LDA gives a CdMg₂O₆Zn₃(101̄0) slab (space group P31m) (9.9 Å thick film) a VBM depth below vacuum of 5.84 eV.
PBE gives the (010) surface of CsGeBr2Cl (space group Cm) (4.0 Å film) a VBM depth below vacuum of 5.94 eV.
PBE+D3 gives a wurtzite CuH(101̄0) slab (9.8 Å thick film) a VBM depth below vacuum of 4.30 eV.
PBEsol predicts that an O₂Si(110) slab (space group C222₁) (4.4 Å thick film) has a VBM depth below vacuum of 8.37 eV. Measurements on O2Si (amorphous) find an ionisation energy of 9.4 eV.
HSE06@PBE predicts that a (100) film of CCsNS (roughly 8 Å in thickness, outermost S sites occupied by Te) has a VBM depth below vacuum of 5.69 eV.
LDA predicts that a sheet of α-SSn (2L) has a VBM depth below vacuum of 4.68 eV. Experiment gives SSn (Pnma) an ionisation energy of 4.71 eV (single crystal, 300 K, XPS).
rev-vdW-DF2 predicts that a sheet of α-OPb (2L) has a VBM depth below vacuum of 4.52 eV.
r²SCAN+D4 gives a sheet of AlInS₃ (space group Cm) (3L) (remark: doubtful) a VBM depth below vacuum of 6.84 eV.
PBE predicts that an Al₂PSb(010) slab (space group Cm) (10.4 Å thick film) has a VBM depth below vacuum of 5.20 eV.
PBE0@PBE gives an AlGaInP₃(010) slab (space group Cm) (4.0 Å thick film) a VBM depth below vacuum of 6.52 eV.
PBE gives the (100) surface of LiNiO2 (space group C2/m) (4.8 Å film) a VBM depth below vacuum of 6.63 eV.
PBE+rVV10L gives the (110) surface of BaSrO2 (space group P4/mmm) (10.9 Å film) a VBM depth below vacuum of 3.11 eV.
PBE gives platinum-site tantalum (Ta_Pt) in a sheet of PtTe₂ (on 1 of 12 sublattice sites) a VBM depth below vacuum of 4.30 eV.
PBEsol+D3(BJ) gives the (100) surface of CdSb (space group Pbca) (12.8 Å film) a VBM depth below vacuum of 4.63 eV.
r2SCAN predicts that an AlGa₂In₃P₆(100) slab (space group C2) (6.0 Å thick film) has a VBM depth below vacuum of 5.67 eV.
BLYP predicts that a sheet of Mn2AsPS6 (remark: doubtful) has a VBM depth below vacuum of 4.65 eV.
PBE predicts that a cubic F₂Sr(311) slab (space group Fm3̄m) (10.4 Å thick film) has a VBM depth below vacuum of 6.88 eV. Experimentally, F2Sr (Fm-3m) has an ionisation energy of 10.96 eV (printed as work function, counted from valence band top).
HSE06 gives a CdMgO₄Zn₂(112̄0) slab (space group P3m1) (8.4 Å thick film) a VBM depth below vacuum of 6.81 eV.
PBEsol gives sulfur-site selenium (Se_S) in a sheet of S₂Sn (on 1 of 24 sublattice sites) a VBM depth below vacuum of 6.65 eV.
PBEsol predicts that an Al₂AsP(100) slab (space group Pmn2₁) (5.9 Å thick film) has a VBM depth below vacuum of 5.47 eV.
HSE06@PBE gives a wurtzite CGe(101̄0) slab (space group P6₃mc) (H-terminated 14.0 Å slab) a VBM depth below vacuum of 4.86 eV.
WC predicts that nitrogen-site phosphorus (P_N) in a sheet of BrNZr (on 1 of 8 sublattice sites) (remark: doubtful) has a VBM depth below vacuum of 6.01 eV.
PBE predicts that a (0001) film of Ga₂O₃ (roughly 9 Å in thickness, outermost Ga sites occupied by Y) has a VBM depth below vacuum of 2.64 eV.
PBE+D3(BJ) gives a GeSn(0001) slab (space group R3̄m) (H-terminated 14.1 Å slab) a VBM depth below vacuum of 4.55 eV.
SCAN gives a zincblende CdS(110) slab (space group F4̄3m) (8.2 Å thick film) a VBM depth below vacuum of 6.29 eV. Measurements on CdS (phase not stated) find an ionisation energy of 6.7 eV (single crystal, (110) face, 1x1 surface).
r²SCAN+D4 gives a sheet of Bi₄Sb₂Te₉ (space group Cm) (2L) (remark: doubtful) a VBM depth below vacuum of 4.94 eV.
optB88-vdW gives a HfO₄Sn(100) slab (space group Cmmm) (6.8 Å thick film) a VBM depth below vacuum of 7.99 eV.
PBEsol gives an Al₂AsGaP₂(010) slab (space group Imm2) (11.7 Å thick film) a VBM depth below vacuum of 5.31 eV.
HSE06 gives Sb substituting for P in a sheet of P (under +0.8% of biaxial strain in its plane, 6.25% Sb) (remark: doubtful) a VBM depth below vacuum of 5.29 eV.
r²SCAN+SOC predicts that a (001) film of MgTe (roughly 12 Å in thickness, outermost Te sites occupied by S) has a VBM depth below vacuum of 4.65 eV.
PBEsol gives a (11-20) film of CCaFKO₃ (thickness t ≈ 8 Å) a VBM depth below vacuum of 5.76 eV.
PBE predicts that an Ag₂BaS₂(112̄0) slab (space group P3̄m1) (6.6 Å thick film) has a VBM depth below vacuum of 4.01 eV.